Calculations on H in an interstitial site at the Σ5 (210)[001] symmetric tilt grain boundary of fcc Cu (0 K tensile test normal to the GB at fixed cross section, one H solute per 0.14 nm² of GB, bicrystal model with 30 sites, 3.6 Å smallest width and 12 Å GB spacing, elongation relative to the clean bicrystal, tension positive) with GGA-PBEsol yield a tensile stress at 18% strain of 12.3 GPa, a tensile stress at 21% strain of 13.9 GPa, a tensile stress at 24% strain of 14.9 GPa and a tensile stress at 27% strain of 15.7 GPa.